Simulation summary

According to PBEsol on HSE06 geometries, Zn at the Al position next to F at the O position in corundum (alumina) (q = +1, S = 1/2, approximately C1 symmetry) has a combined contribution of all aluminum atoms to the net spin magnetisation of -0.01 electrons, a combined contribution of all fluorine atoms to the net spin magnetisation of 0.00 electrons, a combined contribution of all oxygen atoms to the net spin magnetisation of 0.95 electrons and a combined contribution of all zinc atoms to the net spin magnetisation of 0.06 electrons.